DFT-PBEsol run on Rh2In2Sn (space group P-3m1) finished: atomic volume = 19 Å3/atom